First-principles data

Fe1 Pt2 Zr1 in P4/mmm, #123 | r²SCAN | interband ε2 (3 eV): 21 | interband ε2 (5 eV): 9.9
Ge2 Ru2 Sr1 in Fddd, #70 | r²SCAN | interband ε2 (3 eV): 10 | interband ε2 (5 eV): 6.7
In6 Ir1 Mg2 Sc2 in P4/mmm, #123 | r²SCAN | interband ε2 (0.5 eV): 61 | interband ε2 (0.75 eV): 47 | interband ε2 (1 eV): 31 | interband ε2 (1.25 eV): 29 | interband ε2 (1.5 eV): 33 | interband ε2 (2 eV): 22
Pd3Au2In3 in P63/mcm | r²SCAN | interband ε2 (3 eV): 8.9 | interband ε2 (5 eV): 6.5
SrNiRhGa2 in I-4m2 | r²SCAN | interband ε2 (3 eV): 8.6 | interband ε2 (5 eV): 4.1
ZrNbSn in I4/mmm | r²SCAN | interband ε2 (3 eV): 14 | interband ε2 (5 eV): 9.8
Ta2 W1 Zr1 in P4/mmm, #123 | r²SCAN | interband ε2 (3 eV): 18 | interband ε2 (5 eV): 19
SrTi2Nb2O6 in P4/mmm | r²SCAN+U | interband ε2 (0.5 eV): 11 | interband ε2 (0.75 eV): 12 | interband ε2 (1 eV): 10 | interband ε2 (1.25 eV): 8.9 | interband ε2 (1.5 eV): 7.2 | interband ε2 (2 eV): 12